First-principles data

Task: estimate the RPBE result for Cu5 cluster on Cu(100) (unreacted on the surface) (remark: the same calculation in r2SCAN+rVV10 missed its lab check; a larger cell may hold a lower, longer shape).
Answer: energy of the heaped or upright form less the flat-lying form 0.40 eV

Q: What does rev-vdW-DF2 give for a 3-atom In cluster on monolayer WSe2 (unreacted with the surface) (remark: the same calculation in r2SCAN+rVV10 missed its lab check)?
A: The energy of the heaped or upright form less the flat-lying form is 0.33 eV.

Q: What does r2SCAN+rVV10 give for a 4-atom Sn cluster on α-cristobalite SiO2(101) with 4.9 F per nm² (unreacted with the surface) (remark: this method missed its lab check; the flat form isn't level)?
A: The energy of the heaped or upright form less the flat-lying form is 0.00 eV.

Task: estimate the r2SCAN+rVV10 result for ZnO(10-10)-supported Pt_3 (clean surface, wurtzite phase) (unreacted on the surface) (remark: this method missed its lab check; rests on an intact structure that is metastable against reacting with the surface; the flat form isn't level).
Answer: energy of the heaped or upright form less the flat-lying form 0.58 eV

Task: estimate the RPBE result for a 6-atom Ti cluster on bare ZrN(100) (unreacted with the surface) (remark: the same calculation in r2SCAN+rVV10 missed its lab check; its magnetic state differs between methods).
Answer: energy of the heaped or upright form less the flat-lying form 0.57 eV

Task: estimate the RPBE result for a 5-atom Rh cluster on the bare TiN(100) surface (unreacted on the surface) (remark: the same calculation in r2SCAN+rVV10 missed its lab check).
Answer: energy of the heaped or upright form less the flat-lying form -1.01 eV

Q: What does r2SCAN+rVV10 give for Ru6/Mo(110) (unreacted on the surface) (remark: this method missed its lab check)?
A: The energy of the heaped or upright form less the flat-lying form is 1.74 eV.

Task: estimate the PBEsol result for a 4-atom Ir cluster on the bare AlN(10-10) surface (unreacted on the surface) (remark: the same calculation in r2SCAN+rVV10 missed its lab check; a larger cell may hold a lower, longer shape; the flat form isn't level).
Answer: energy of the heaped or upright form less the flat-lying form 0.46 eV